- SrSi7P10 (space group P1, No. 1), strontium self-interstitial, in the growth that favours it most: r2SCAN with HSE06 band edges (remark: further charges may be stable) formation energy with Fermi level at valence band top (charge +2) 1.36 eV, formation energy with Fermi level at valence band top (charge +1) 2.64 eV, formation energy with Fermi level at valence band top (charge 0) 3.98 eV
- Sr6Mg2N(111) surface (space group Fm-3m, No. 225), Mg termination above 3 Sr: r2SCAN surface energy 0.46 J/m2
- GeAs2O4 (space group P21/c), interstitial H: HSE06 (remark: further charges may be stable) transition level above valence band (+1/-1) 2.01 eV, transition level below conduction band (+1/-1) 1.97 eV
- diamond-cubic Ge, phosphorus–vacancy pair: HSE06 net spin moment (charge 0) 1 μB, net spin moment (charge -2) 1 μB, net spin moment (charge -3) 0 μB
- MnFe3B4(001) surface (space group Pm, No. 6), Fe termination above B, B and Mn and, on the other side, Fe termination above B, B, Fe and Mn: r2SCAN mean surface energy 2.83 J/m², mean tensile surface stress averaged over directions 0.2 N/m
- NbO(AsO4) (space group P4/n, No. 85), oxygen vacancy, site 2c at 0.25 0.25 0.73: r2SCAN with HSE06 band edges (remark: further charges may be stable) emission width at 300 K (hole capture at charge +1) 0.62 eV
- Y2NiCu(011) surface (space group Amm2, No. 38), a half layer of Y termination above Cu: r2SCAN work function 3.07 eV
- NaS2 (space group I-42d), (112) surface, ending in half a plane of Na over Na and S, from the bulk band edges: r2SCAN ionization energy 4.60 eV
- In6WO12 (space group R-3, No. 148), oxygen self-interstitial: HSE06 transition level above valence band (0/-2) 2.41 eV, transition level below conduction band (0/-2) 1.35 eV
- Sr2ZnS3 (space group Pnma, No. 62), substitutional lithium impurity at the strontium site, site 4c at 0.24 0.25 0.96: r2SCAN with HSE06 band edges (remark: further charges may be stable) transition level above valence band (+1/0) 0.47 eV, transition level below conduction band (+1/0) 2.91 eV, transition level above valence band (0/-1) 0.53 eV, transition level below conduction band (0/-1) 2.85 eV
- BaS2 (space group C2/c, No. 15), substitutional chlorine impurity at the sulfur site: r2SCAN+rVV10 with HSE06 band edges unpaired electrons (charge +1) 0.00, unpaired electrons (charge 0) 1, unpaired electrons (charge -1) 0.00
- ordered Ga0.25Al0.75P (space group P-43m, No. 215), neutral phosphorus vacancy, P-rich: r2SCAN defect formation energy 4.51 eV